bare (0001)-oriented β-Si3N4 surface, surface N atom (bonded to N and 2 Si; 0.9 Å below the adsorbate-free surface's top heavy atom) beside adsorbed atomic O, adsorbed at a surface density of 0.67 × 10¹⁴ per cm²
functional: r2SCAN ΔSCF on r2SCAN+rVV10 geometries
remark: its lab check passed, but had no case like this; the surface is metastable, as it has a lower form; a bond of the surface opens
N 1s BE (vs. E_vac of the adsorbate-free surface, one-point calibration to experiment): 404.01 eV
N 1s relative binding energy (substrate line set to zero): 1.38 eV
initial-state part of BE(N 1s) − BE(substrate N 1s): 1.33 eV
screening component of the substrate-referenced nitrogen 1s binding-energy shift: 0.05 eV